| crystal | symmetry | theory | result |
|---|---|---|---|
| BaPd4Sn2 | I4/mcm | r²SCAN | reflectance at a wavelength of 450 nm 36 %; reflectance at a wavelength of 550 nm 46 %; reflectance at a wavelength of 633 nm 56 %; reflectance at a wavelength of 650 nm 57 % |
| CsLiPuBr6 | P-31c | r2SCAN+U | net magnetization 0.4 μ_B/atom |
| V4Mo2In3C3 | C2/c | r²SCAN | enthalpy of formation -0.3 eV per atom |
| KPb | I4_1/acd | r2SCAN shifted to the HSE06 gap | long-wavelength limit of the optical refractive index n_∞ 3.77; high-frequency dielectric constant 14.2; 589 nm refractive index 3.52; optical anisotropy Δn in the long-wavelength limit 0.086; birefringence value (Δn) at λ = 589 nm 0.578; photon energy at which the direct absorption coefficient reaches 1 μm⁻¹ 1.07 eV |
| CeFeSi | P4/nmm | r²SCAN | 5d-projected electron count per Ce site in the occupied bands 2.5; Ce 5d-band center vs. E_F (occupied states) -2.03 eV; 4f-projected electron count per Ce site in the occupied bands 1.1; Ce 4f-band center vs. E_F (occupied states) -0.45 eV; 3d-projected electron count per Fe site in the occupied bands 6.9; Fe 3d-band center vs. E_F (occupied states) -1.87 eV |
| NaSr2LaTi4O12 | P-42m | r2SCAN + spin-orbit coupling | spin-splitting energy ΔE (VB) 0.00 meV; spin splitting Δ_CB 0.00 meV |
| Tl4NpSe4 | C2/m | r2SCAN+rVV10 | 4p-projected electron count per Se site in the occupied bands 4.4; centroid of the occupied Se 4p PDOS (E_VBM = 0) -2.19 eV |
| RbLiTeCl6 | P312 | r2SCAN+rVV10 | shortest Li–Cl bond length 2.55 angstrom; shortest Te–Cl bond length 2.55 angstrom; shortest Rb–Cl bond length 3.24 angstrom |
| La2Ga3Si | Pmm2 | r²SCAN | reflection dip wavelength λ_dip 480 nm; R at the reflectance dip 41 % |
| Y3ScSi2 | Immm | r²SCAN | intraband plasma frequency 2.38 eV; root-mean-square Fermi velocity 3.05 ×10⁵ m/s; λ × ρ_0 27.6 ×10⁻¹⁶ Ω m²; lowest plasma frequency ω_p 1.68 eV; Drude plasma energy (maximum over directions) 2.72 eV; ρ × λ (best axis) 21.8 ×10⁻¹⁶ Ω m² |
| Fr2Np3O8(TeO3)2 | P-1 | r2SCAN+U | mean atoms-in-molecules (AIM) charge on Fr 0.93 e; mean atoms-in-molecules (AIM) charge on Np 2.90 e; mean atoms-in-molecules (AIM) charge on Te 2.36 e; mean atoms-in-molecules (AIM) charge on O -1.09 e |
| Li4Lu2O5 | Cmmm | r²SCAN | enthalpy of formation -2.8 eV per atom |
| Ba2PuO2(AsO4)2 | C2/m | r²SCAN | energy above hull (E_hull) 0.0 meV per atom; cohesive energy (E_coh) 5.17 eV per atom; crystal density 5.50 g cm⁻³; heat of formation with spin-orbit effects included -2.430 eV per atom |
| GdWO4I | C2/m | r²SCAN | electron effective mass m_n* (density of states) 4.4 m₀; CB effective density of states at 300 K 2.3e+20 cm^-3; energy of the next same-spin conduction band above the lowest conduction band 0.08 eV; opposite-spin CB edge relative to the overall CB minimum 0.01 eV; effective mass of holes 0.70 m₀; hole density-of-states effective mass 4.4 m₀ |
| SrAl12O19 | P6_3mc | r²SCAN | 3p-projected electron count per Al site in the occupied bands 0.7; centroid of the occupied Al 3p PDOS (E_VBM = 0) -4.28 eV; 2p-projected electron count per O site in the occupied bands 5.2; centroid of the occupied O 2p PDOS (E_VBM = 0) -3.09 eV |
| SrCoO3 | Pna21 | r2SCAN+U shifted to the HSE06 gap | photon energy at which the direct absorption coefficient reaches 1 μm⁻¹ 3.09 eV; calculated absorption onset energy minus bandgap 0.17 eV; photon energy at which the direct absorption coefficient reaches 10 μm⁻¹ 3.14 eV; α_direct at λ = 589 nm 0.00 per μm; theoretical maximum power conversion efficiency of a 0.5 μm thick solar cell from direct absorption 3.5 % |
| Sr2CoHfO6 | Fm-3m | r2SCAN+U | zz component of the O electric-field-gradient tensor in its principal axis system 8.85 ×10²¹ V/m²; asymmetry parameter of the electric field gradient at O 0.16; O quadrupolar coupling constant C_Q (absolute value) 5.48 MHz; position of the highest-frequency peak in the oxygen NQR spectrum 1.64 MHz |
| ordered Rb0.5Na0.5In2 | P6/mmm | r²SCAN | L* (CIELAB colour) 84; colour parameter a* -2; CIE 1976 b* coordinate 0.00; CIE 1976 a,b chroma 2 |
| Pt11Ga5 | P2/m | r²SCAN | ρ × λ (worst axis) 44.9 ×10⁻¹⁶ Ω m² |
| InGaIrO6 | P-31c | r²SCAN | conduction-band effective mass parallel to the ab plane 2.1 m₀; electron effective mass along c 4.3 m₀ |
| GdPt | Pnma | r²SCAN | shortest Gd–Pt bond length 2.90 angstrom |
| Ti2RhPt | P4/mmm | r²SCAN | intraband plasma frequency 4.88 eV; root-mean-square Fermi velocity 4.37 ×10⁵ m/s; λ × ρ_0 10.1 ×10⁻¹⁶ Ω m²; lowest plasma frequency ω_p 4.85 eV; Drude plasma energy (maximum over directions) 4.95 eV; ρ × λ (best axis) 9.78 ×10⁻¹⁶ Ω m² |
| Li5AlS4 | Pmmn | r²SCAN | zz component of the Al electric-field-gradient tensor in its principal axis system -0.59 ×10²¹ V/m²; asymmetry parameter of the electric field gradient at Al 0.70; Al quadrupolar coupling constant C_Q (absolute value) 2.10 MHz; position of the highest-frequency peak in the aluminum NQR spectrum 0.583 MHz |
| BeInF5 | C2/c | r²SCAN | zz component of the Be electric-field-gradient tensor in its principal axis system -0.066 ×10²¹ V/m²; asymmetry parameter of the electric field gradient at Be 0.60; Be quadrupolar coupling constant C_Q (absolute value) 0.084 MHz; position of the highest-frequency peak in the beryllium NQR spectrum 0.044 MHz; zz component of the In electric-field-gradient tensor in its principal axis system 2.60 ×10²¹ V/m²; asymmetry parameter of the electric field gradient at In 0.65 |